{"formula": "Rh4ZnSi2", "sg": "P4/mmm", "xc": "r2SCAN meta-GGA", "volume [Å³/atom]": 13.5}
{"formula": "Rh2TeO6", "sg": "P42/mnm", "case": "(110) face", "xc": "r2SCAN+U", "work function [eV]": 6.21}
{"formula": "WMnB2", "sg": "Amm2", "xc": "r2SCAN+DMFT at 600 K with a fixed double counting", "resistivity's change with a tenth of the assumed scattering rate [%]": 25, "paramagnet's power factor at 600 K by DMFT [μW/(cm K²)]": 0.0, "paramagnet's electronic thermal conductivity at 600 K by DMFT [W/(m K)]": 18.3}
{"formula": "Mn2Sb2O7", "sg": "Fd-3m", "xc": "r2SCAN meta-GGA", "energy of formation [eV/atom]": -1.68}